{"compound": "perovskite KTaO3", "system": "(001) film at -2% biaxial strain, space group P4mm, pseudocubic axes a ≤ b, single domain at 0 K and fixed strain", "method": "r2SCAN+rVV10 with PBEsol's Born charges and ε∞", "remark": "this method missed its lab check; the cell is polar, so this may be a frozen ferroelectric's response; the soft mode is very sensitive to the pseudopotentials", "through-thickness large-signal dielectric constant κ for a ±1 MV/cm field swing": 31.1, "out-of-plane polarization change ΔP⊥ under a field of 1 MV/cm applied in the stiffer sense [μC cm⁻²]": 2.41, "energy density ∫E dP on charging to 1 MV/cm in the stiffer of the two out-of-plane directions [J/cm³]": 1.10}
{"compound": "Ruddlesden-Popper phase Sr2TiO4 with 2 Hf substituted for Ti in a cell of 4 formula units", "system": "lowest arrangement found, stress-free, space group P21/c, the ideal Ruddlesden-Popper cell's axes a ≤ b, single domain at 0 K and fixed strain", "method": "r2SCAN+rVV10 with PBEsol's Born charges and ε∞", "remark": "this method missed its lab check", "ΔD/(ε0 ΔE) along b between E = ±1 MV/cm": 37.8, "induced polarization ΔP along b at E = 1 MV/cm [μC cm⁻²]": 3.26, "Wst (1 MV/cm, E ∥ b) [J/cm³]": 1.63}
{"compound": "perovskite (SrTiO3)_8 containing 1 Ti-site Al and 1 O-site F", "system": "lowest-energy config. found, stress = 0, SG P1, pseudocubic a ≤ b ≤ c, single domain, 0 K, const. strain", "method": "GGA-PBEsol", "remark": "the same calculation in r2SCAN+rVV10 missed its lab check; the cell is polar, so this may be a frozen ferroelectric's response; its symmetry isn't settled; omits the quantum motion that keeps real SrTiO3 non-polar", "large-signal permittivity along a over ±1 MV/cm": 142, "induced polarization P_ind (1 MV/cm, E ∥ a, stiffer sense) [μC cm⁻²]": 11.20, "stored energy density ∫E dP from 0 to 1 MV/cm along a, in the stiffer sense [J/cm³]": 4.54, "change in a-axis polarization from 0 to 1 MV/cm for the field polarity with the larger response [μC cm⁻²]": 13.76, "a-axis stored energy density U at 1 MV/cm for the softer polarity [J/cm³]": 5.13}
{"compound": "rutile modification of TiO2", "system": "(100) film at 0% biaxial strain, space group I212121, the ideal rutile cell's axes, single domain at 0 K and fixed strain", "method": "GGA-PBEsol", "remark": "the same calculation in r2SCAN+rVV10 missed its lab check; its symmetry isn't settled; undoped rutile TiO2 comes out much too soft", "through-thickness large-signal dielectric constant κ for a ±1 MV/cm field swing": 264, "induced out-of-plane polarisation at a field of 1 MV/cm [μC cm⁻²]": 23.28, "capacitive energy density at 1 MV/cm (E ⊥ film plane) [J/cm³]": 9.42}
{"compound": "rutile TiO2 codoped with 2 Zn_Ti and 4 Ta_Ti per 12 f.u.", "system": "lowest arrangement found, stress-free, space group Cmm2, the ideal rutile cell's axes a ≤ b, single domain at 0 K and fixed strain", "method": "r2SCAN+rVV10 with PBEsol's Born charges and ε∞", "remark": "this method missed its lab check; undoped rutile TiO2 comes out much too soft", "ΔD/(ε0 ΔE) along b between E = ±1 MV/cm": 78.2, "induced polarization ΔP along b at E = 1 MV/cm [μC cm⁻²]": 6.84, "Wst (1 MV/cm, E ∥ b) [J/cm³]": 3.37}
{"compound": "perovskite SrTiO3", "system": "(111) film clamped to the lattice of SrIrO3, space group Cc, pseudocubic axes a ≤ b ≤ c, single domain at 0 K and fixed strain", "method": "GGA-PBEsol", "remark": "the same calculation in r2SCAN+rVV10 missed its lab check; functionals disagree on how polar it is; seems to include a switch that may be irreversible; the cell is polar, so this may be a frozen ferroelectric's response; its symmetry isn't settled; omits the quantum motion that keeps real SrTiO3 non-polar", "through-thickness large-signal dielectric constant κ for a ±1 MV/cm field swing": 372, "out-of-plane polarization change ΔP⊥ under a field of 1 MV/cm applied in the stiffer sense [μC cm⁻²]": 26.63, "energy density ∫E dP on charging to 1 MV/cm in the stiffer of the two out-of-plane directions [J/cm³]": 5.39}
{"compound": "Ca-substituted perovskite BaZrO3 (4 Ca on Ba sites per 8 formula units)", "system": "one quasi-random cell, stress-free, space group Pm, pseudocubic axes a ≤ b ≤ c, single domain at 0 K and fixed strain", "method": "GGA-PBEsol", "remark": "not checked against measurements; the perovskite cell's tilts and polarity may come from its cation order; the cell is polar, so this may be a frozen ferroelectric's response", "ΔD/(ε0 ΔE) along b between E = ±1 MV/cm": 57.7, "induced polarization ΔPb at 1 MV/cm (E ∥ b, polarity with the weaker response) [μC cm⁻²]": 4.96, "energy storage density at 1 MV/cm along b, in the stiffer direction [J/cm³]": 2.53, "induced polarisation along the b axis at 1 MV/cm (softer polarity) [μC cm⁻²]": 5.08, "charged energy density for a b-axis field of 1 MV/cm with the dielectrically softer polarity [J/cm³]": 2.62}
{"compound": "anatase TiO2 with 2 In for Ti and 2 Ta for Ti in 8 formula units", "system": "lowest arrangement found, stress-free, space group P-1, the ideal anatase cell's axes a ≤ b, single domain at 0 K and fixed strain", "method": "GGA-PBEsol", "remark": "the same calculation in r2SCAN+rVV10 missed its lab check", "ΔD/(ε0 ΔE) along b between E = ±1 MV/cm": 49.6, "induced polarization ΔP along b at E = 1 MV/cm [μC cm⁻²]": 4.30, "Wst (1 MV/cm, E ∥ b) [J/cm³]": 2.09}
{"compound": "La-substituted rutile TiO2 (8-f.u. supercell, 2 La_Ti, 1 oxygen vacancy)", "system": "lowest-energy config. found, film: (110), biaxial strain: -2%, SG P1, axes: ideal rutile with a ≤ b, single domain, const. strain, T = 0 K", "method": "DFT-LDA", "remark": "the same calculation in r2SCAN+rVV10 missed its lab check; the rutile cell is probably only metastable; the rutile cell is partly reconstructed; for one orientation of the dopants; undoped rutile TiO2 comes out much too soft", "through-thickness large-signal dielectric constant κ for a ±1 MV/cm field swing": 13.4, "out-of-plane polarization change ΔP⊥ under a field of 1 MV/cm applied in the stiffer sense [μC cm⁻²]": 1.09, "energy density ∫E dP on charging to 1 MV/cm in the stiffer of the two out-of-plane directions [J/cm³]": 0.54}
{"compound": "Lu-substituted rutile TiO2 (16-f.u. supercell, 2 Lu_Ti, 1 oxygen vacancy)", "system": "lowest-energy configuration found, relaxed to zero stress, space group P1, ideal rutile axes with a ≤ b, single domain at 0 K and constant strain", "method": "GGA-PBEsol", "remark": "the same calculation in r2SCAN+rVV10 missed its lab check; the rutile cell can't hold a distortion that may lower it; seems to include a switch that may be irreversible; the cell is polar, so this may be a frozen ferroelectric's response; undoped rutile TiO2 comes out much too soft", "effective dielectric constant along the c axis over a ±1 MV/cm field range": 220, "field-induced polarization at 1 MV/cm along c (stiffer field polarity) [μC cm⁻²]": 14.60, "energy-storage density W at E = 1 MV/cm (E ∥ c, stiffer polarity) [J/cm³]": 7.15, "field-induced polarization at 1 MV/cm along c (softer field polarity) [μC cm⁻²]": 24.18, "U_stored (E = 1 MV/cm, E ∥ c, softer polarity) [J/cm³]": 10.50}
{"compound": "(Ta, N) co-doped rutile TiO2 with 1 Ta replacing Ti and 1 N replacing O in 8 formula units", "system": "most stable configuration found, fully relaxed cell, monoclinic Cm, parent rutile axes with a ≤ b, monodomain, constant strain, T = 0 K", "method": "DFT-LDA", "remark": "the same calculation in r2SCAN+rVV10 missed its lab check; undoped rutile TiO2 comes out much too soft", "effective dielectric constant along the c axis over a ±1 MV/cm field range": 149, "field-induced polarization at 1 MV/cm along c (stiffer field polarity) [μC cm⁻²]": 12.27, "energy-storage density W at E = 1 MV/cm (E ∥ c, stiffer polarity) [J/cm³]": 5.83, "field-induced polarization at 1 MV/cm along c (softer field polarity) [μC cm⁻²]": 14.02, "U_stored (E = 1 MV/cm, E ∥ c, softer polarity) [J/cm³]": 6.84}
{"compound": "rutile TiO2 with 2 Al for Ti and 1 O vacancy in 16 formula units", "system": "lowest arrangement found, (101) film clamped to the lattice of MoO2, space group P1, the ideal rutile cell's axes, single domain at 0 K and fixed strain", "method": "DFT-LDA", "remark": "the same calculation in r2SCAN+rVV10 missed its lab check; the rutile cell can't hold a distortion that may lower it; for one orientation of the dopants; seems to include a switch that may be irreversible; the cell is polar, so this may be a frozen ferroelectric's response; undoped rutile TiO2 comes out much too soft", "through-thickness large-signal dielectric constant κ for a ±1 MV/cm field swing": 161, "out-of-plane polarization change ΔP⊥ under a field of 1 MV/cm applied in the stiffer sense [μC cm⁻²]": 8.64, "energy density ∫E dP on charging to 1 MV/cm in the stiffer of the two out-of-plane directions [J/cm³]": 4.16}
{"compound": "Mg-substituted rutile TiO2 (8-f.u. supercell, 1 Mg_Ti, 1 oxygen vacancy)", "system": "most stable configuration found, (110)-oriented film coherently strained on MoO2, P1 symmetry, axes of the ideal rutile cell with a ≤ b, monodomain, 0 K, fixed strain", "method": "DFT-LDA", "remark": "the same calculation in r2SCAN+rVV10 missed its lab check; for one orientation of the dopants; the cell is polar, so this may be a frozen ferroelectric's response; undoped rutile TiO2 comes out much too soft", "through-thickness large-signal dielectric constant κ for a ±1 MV/cm field swing": 39.7, "out-of-plane polarization change ΔP⊥ under a field of 1 MV/cm applied in the stiffer sense [μC cm⁻²]": 3.33, "energy density ∫E dP on charging to 1 MV/cm in the stiffer of the two out-of-plane directions [J/cm³]": 1.63}
{"compound": "Mg-doped anatase TiO2 with 1 Mg substituting for Ti and 1 oxygen vacancy per 16 formula units", "system": "lowest arrangement found, stress-free, space group Pm, the ideal anatase cell's axes a ≤ b, single domain at 0 K and fixed strain", "method": "DFT-LDA", "remark": "the same calculation in r2SCAN+rVV10 missed its lab check; the cell is polar, so this may be a frozen ferroelectric's response", "ΔD/(ε0 ΔE) along b between E = ±1 MV/cm": 47.5, "induced polarization ΔPb at 1 MV/cm (E ∥ b, polarity with the weaker response) [μC cm⁻²]": 4.10, "energy storage density at 1 MV/cm along b, in the stiffer direction [J/cm³]": 2.04, "induced polarisation along the b axis at 1 MV/cm (softer polarity) [μC cm⁻²]": 4.13, "charged energy density for a b-axis field of 1 MV/cm with the dielectrically softer polarity [J/cm³]": 2.06}
{"compound": "anatase TiO2:La,Ta (1 La and 1 Ta at Ti sites, 16-formula-unit cell)", "system": "lowest-energy configuration in the search, zero-stress geometry, symmetry C2, a ≤ b along the parent anatase axes, single-domain crystal at constant strain, 0 K", "method": "r2SCAN+rVV10 with PBEsol's Born charges and ε∞", "remark": "this method missed its lab check; the cell is polar, so this may be a frozen ferroelectric's response", "ΔD/(ε0 ΔE) along b between E = ±1 MV/cm": 40.6, "induced polarization ΔPb at 1 MV/cm (E ∥ b, polarity with the weaker response) [μC cm⁻²]": 3.46, "energy storage density at 1 MV/cm along b, in the stiffer direction [J/cm³]": 1.73, "induced polarisation along the b axis at 1 MV/cm (softer polarity) [μC cm⁻²]": 3.55, "charged energy density for a b-axis field of 1 MV/cm with the dielectrically softer polarity [J/cm³]": 1.77}
{"compound": "rutile TiO2", "system": "(111) film clamped to the lattice of RhO2, space group C2/m, the ideal rutile cell's axes a ≤ b, single domain at 0 K and fixed strain", "method": "DFT-LDA", "remark": "the same calculation in r2SCAN+rVV10 missed its lab check; its symmetry isn't settled; undoped rutile TiO2 comes out much too soft", "through-thickness large-signal dielectric constant κ for a ±1 MV/cm field swing": 312, "induced out-of-plane polarisation at a field of 1 MV/cm [μC cm⁻²]": 27.50, "capacitive energy density at 1 MV/cm (E ⊥ film plane) [J/cm³]": 12.86}
{"compound": "rutile TiO2 codoped with 1 Al_Ti and 1 Ta_Ti per 8 f.u.", "system": "most stable configuration found, pseudomorphic (110) film on IrO2, Cm symmetry, parent rutile axes a ≤ b, monodomain, 0 K, fixed strain", "method": "r2SCAN+rVV10 with PBEsol's Born charges and ε∞", "remark": "this method missed its lab check; for one orientation of the dopants; seems to include a switch that may be irreversible; the cell is polar, so this may be a frozen ferroelectric's response; undoped rutile TiO2 comes out much too soft", "through-thickness large-signal dielectric constant κ for a ±1 MV/cm field swing": 187, "out-of-plane polarization change ΔP⊥ under a field of 1 MV/cm applied in the stiffer sense [μC cm⁻²]": 7.76, "energy density ∫E dP on charging to 1 MV/cm in the stiffer of the two out-of-plane directions [J/cm³]": 3.86}
{"compound": "a (100) superlattice of rutile TiO2 and SnO2", "system": "5 and 1 cation planes in turn, stress-free, space group P2/m, the ideal rutile cell's axes, single domain at 0 K and fixed strain", "method": "r2SCAN+rVV10 with PBEsol's Born charges and ε∞", "remark": "this method missed its lab check; the rutile cell can't hold a distortion that may lower it; functionals disagree on whether it's polar; undoped rutile TiO2 comes out much too soft", "mean out-of-plane relative permittivity over a field sweep of ±1 MV cm⁻¹": 58.7, "ΔP⊥ at an out-of-plane field of 1 MV/cm [μC cm⁻²]": 5.11, "energy storage density (ESD) for a cross-plane field of 1 MV/cm [J/cm³]": 2.55}
{"compound": "rutile TiO2 codoped with 4 Ga_Ti and 4 Sb_Ti per 8 f.u.", "system": "lowest arrangement found, stress-free, space group P-421m, the ideal rutile cell's axes a ≤ b, single domain at 0 K and fixed strain", "method": "DFT-LDA", "remark": "the same calculation in r2SCAN+rVV10 missed its lab check; undoped rutile TiO2 comes out much too soft", "ΔD/(ε0 ΔE) along b between E = ±1 MV/cm": 13.6, "induced polarization ΔP along b at E = 1 MV/cm [μC cm⁻²]": 1.12, "Wst (1 MV/cm, E ∥ b) [J/cm³]": 0.56}
{"compound": "anatase-phase TiO2 in which silicon replaces 1 of the titanium atoms in 8 formula units", "system": "(001) film coherently strained by 0% in plane, P-42m, undistorted anatase frame with a ≤ b, monodomain at 0 K and fixed strain", "method": "GGA-PBEsol", "remark": "the same calculation in r2SCAN+rVV10 missed its lab check", "through-thickness large-signal dielectric constant κ for a ±1 MV/cm field swing": 25.2, "induced out-of-plane polarisation at a field of 1 MV/cm [μC cm⁻²]": 2.14, "capacitive energy density at 1 MV/cm (E ⊥ film plane) [J/cm³]": 1.06}
{"compound": "SrTiO3 perovskite", "system": "(001) film at +3% biaxial strain, space group Ima2, pseudocubic axes a ≤ b, single domain at 0 K and fixed strain", "method": "DFT-LDA", "remark": "the same calculation in r2SCAN+rVV10 missed its lab check; the cell is polar, so this may be a frozen ferroelectric's response; omits the quantum motion that keeps real SrTiO3 non-polar", "through-thickness large-signal dielectric constant κ for a ±1 MV/cm field swing": 61.4, "induced out-of-plane polarisation at a field of 1 MV/cm [μC cm⁻²]": 5.35, "capacitive energy density at 1 MV/cm (E ⊥ film plane) [J/cm³]": 2.67}
{"compound": "Sr4Ti3O10 in the Ruddlesden-Popper structure", "system": "(001) film clamped to the lattice of SrMoO3, space group Aea2, the ideal Ruddlesden-Popper cell's axes a ≤ b, single domain at 0 K and fixed strain", "method": "r2SCAN+rVV10 with PBEsol's Born charges and ε∞", "remark": "this method missed its lab check; the cell is polar, so this may be a frozen ferroelectric's response; its symmetry isn't settled", "through-thickness large-signal dielectric constant κ for a ±1 MV/cm field swing": 30.2, "induced out-of-plane polarisation at a field of 1 MV/cm [μC cm⁻²]": 2.59, "capacitive energy density at 1 MV/cm (E ⊥ film plane) [J/cm³]": 1.29}
{"compound": "Ba-deficient BaTiO3 perovskite (1 Ba vacancy and 2 H on interstitial sites per 8 f.u.)", "system": "lowest-energy config. found, stress = 0, SG P1, pseudocubic a ≤ b ≤ c, single domain, 0 K, const. strain", "method": "r2SCAN+rVV10 with PBEsol's Born charges and ε∞", "remark": "this method missed its lab check; the cell is polar, so this may be a frozen ferroelectric's response", "large-signal permittivity along a over ±1 MV/cm": 76.9, "induced polarization P_ind (1 MV/cm, E ∥ a, stiffer sense) [μC cm⁻²]": 5.95, "stored energy density ∫E dP from 0 to 1 MV/cm along a, in the stiffer sense [J/cm³]": 2.63, "change in a-axis polarization from 0 to 1 MV/cm for the field polarity with the larger response [μC cm⁻²]": 7.49, "a-axis stored energy density U at 1 MV/cm for the softer polarity [J/cm³]": 3.32}
{"compound": "LaScO3 perovskite", "system": "film with -2% equibiaxial strain in the (001) plane, P21/m symmetry, axes apc ≤ bpc, monodomain, cell fully clamped, 0 K", "method": "r2SCAN+rVV10 with PBEsol's Born charges and ε∞", "remark": "not checked against measurements", "through-thickness large-signal dielectric constant κ for a ±1 MV/cm field swing": 32.0, "induced out-of-plane polarisation at a field of 1 MV/cm [μC cm⁻²]": 2.74, "capacitive energy density at 1 MV/cm (E ⊥ film plane) [J/cm³]": 1.37}
{"compound": "Al/Nb co-substituted Sr4Ti3O10 (Ruddlesden-Popper phase, 1 Al and 1 Nb replacing Ti in 2 f.u.)", "system": "lowest arrangement found, stress-free, space group Cmmm, the ideal Ruddlesden-Popper cell's axes a ≤ b, single domain at 0 K and fixed strain", "method": "r2SCAN+rVV10 with PBEsol's Born charges and ε∞", "remark": "this method missed its lab check", "ΔD/(ε0 ΔE) along b between E = ±1 MV/cm": 74.5, "induced polarization ΔP along b at E = 1 MV/cm [μC cm⁻²]": 6.51, "Wst (1 MV/cm, E ∥ b) [J/cm³]": 3.13}
{"compound": "MgO:Be (rock salt, 1 Be_Mg in 16 f.u.)", "system": "film with 0% equibiaxial strain in the (001) plane, R3m symmetry, axes apc ≤ bpc, monodomain, cell fully clamped, 0 K", "method": "GGA-PBEsol", "remark": "not checked against measurements; r2SCAN+rVV10 misses the rise in permittivity seen in real (Be,Mg)O films", "through-thickness large-signal dielectric constant κ for a ±1 MV/cm field swing": 10.5, "induced out-of-plane polarisation at a field of 1 MV/cm [μC cm⁻²]": 0.84, "capacitive energy density at 1 MV/cm (E ⊥ film plane) [J/cm³]": 0.42}
{"compound": "perovskite SrTiO3 with 1 La for Sr and 1 Al for Ti in 4 formula units", "system": "lowest arrangement found, (110) film at +2% biaxial strain, space group P1, pseudocubic axes a ≤ b, single domain at 0 K and fixed strain", "method": "DFT-LDA", "remark": "the same calculation in r2SCAN+rVV10 missed its lab check; functionals disagree on how polar it is; for one orientation of the dopants; the cell is polar, so this may be a frozen ferroelectric's response; omits the quantum motion that keeps real SrTiO3 non-polar", "through-thickness large-signal dielectric constant κ for a ±1 MV/cm field swing": 112, "out-of-plane polarization change ΔP⊥ under a field of 1 MV/cm applied in the stiffer sense [μC cm⁻²]": 7.35, "energy density ∫E dP on charging to 1 MV/cm in the stiffer of the two out-of-plane directions [J/cm³]": 3.35}
{"compound": "perovskite CaTiO3 with 1 Y and 1 Nb both substituting for Ti per 8 formula units", "system": "lowest-energy config. found, stress = 0, SG P1, pseudocubic a ≤ b ≤ c, single domain, 0 K, const. strain", "method": "DFT-LDA", "remark": "the same calculation in r2SCAN+rVV10 missed its lab check; the cell is polar, so this may be a frozen ferroelectric's response; r2SCAN+rVV10 overestimates undoped CaTiO3's permittivity", "large-signal permittivity along a over ±1 MV/cm": 128, "induced polarization P_ind (1 MV/cm, E ∥ a, stiffer sense) [μC cm⁻²]": 7.60, "stored energy density ∫E dP from 0 to 1 MV/cm along a, in the stiffer sense [J/cm³]": 3.36, "change in a-axis polarization from 0 to 1 MV/cm for the field polarity with the larger response [μC cm⁻²]": 14.96, "a-axis stored energy density U at 1 MV/cm for the softer polarity [J/cm³]": 8.17}
{"compound": "Lu-doped anatase TiO2 with 2 Lu substituting for Ti and 1 oxygen vacancy per 8 formula units", "system": "lowest-energy configuration in the search, zero-stress geometry, symmetry P1, a ≤ b along the parent anatase axes, single-domain crystal at constant strain, 0 K", "method": "GGA-PBEsol", "remark": "the same calculation in r2SCAN+rVV10 missed its lab check; the anatase cell is probably only metastable; the anatase cell is partly reconstructed", "ΔD/(ε0 ΔE) along b between E = ±1 MV/cm": 23.4, "induced polarization ΔPb at 1 MV/cm (E ∥ b, polarity with the weaker response) [μC cm⁻²]": 1.93, "energy storage density at 1 MV/cm along b, in the stiffer direction [J/cm³]": 0.96, "induced polarisation along the b axis at 1 MV/cm (softer polarity) [μC cm⁻²]": 2.04, "charged energy density for a b-axis field of 1 MV/cm with the dielectrically softer polarity [J/cm³]": 1.03}
{"compound": "anatase-type TiO2 with Ti-site co-doping by 1 In and 1 V per 8 formula units", "system": "lowest arrangement found, stress-free, space group Cmm2, the ideal anatase cell's axes a ≤ b, single domain at 0 K and fixed strain", "method": "GGA-PBEsol", "remark": "the same calculation in r2SCAN+rVV10 missed its lab check; the cell is polar, so this may be a frozen ferroelectric's response", "large-signal permittivity along a over ±1 MV/cm": 83.1, "induced polarization along the a axis at E = 1 MV/cm [μC cm⁻²]": 7.27, "energy storage density at 1 MV/cm along the a axis [J/cm³]": 3.06}
{"compound": "rutile-phase TiO2 with 1 beryllium substituted for titanium and 1 interstitial beryllium for every 16 formula units", "system": "lowest arrangement found, stress-free, space group C2/m, the ideal rutile cell's axes a ≤ b, single domain at 0 K and fixed strain", "method": "DFT-LDA", "remark": "the same calculation in r2SCAN+rVV10 missed its lab check; the rutile cell is partly reconstructed; the rutile cell can't hold a distortion that may lower it; undoped rutile TiO2 comes out much too soft", "effective dielectric constant along the c axis over a ±1 MV/cm field range": 170, "induced polarization along c at 1 MV/cm [μC cm⁻²]": 14.94, "stored energy density at 1 MV/cm along the c axis [J/cm³]": 7.14}
{"compound": "Hf-substituted perovskite BaTiO3 (3 Hf on Ti sites per 8 formula units)", "system": "one quasi-random cell, stress-free, space group Cm, pseudocubic axes a ≤ b ≤ c, single domain at 0 K and fixed strain", "method": "GGA-PBEsol", "remark": "the same calculation in r2SCAN+rVV10 missed its lab check; the cell is polar, so this may be a frozen ferroelectric's response", "large-signal permittivity along a over ±1 MV/cm": 50.7, "induced polarization P_ind (1 MV/cm, E ∥ a, stiffer sense) [μC cm⁻²]": 4.26, "stored energy density ∫E dP from 0 to 1 MV/cm along a, in the stiffer sense [J/cm³]": 2.10, "change in a-axis polarization from 0 to 1 MV/cm for the field polarity with the larger response [μC cm⁻²]": 4.54, "a-axis stored energy density U at 1 MV/cm for the softer polarity [J/cm³]": 2.29}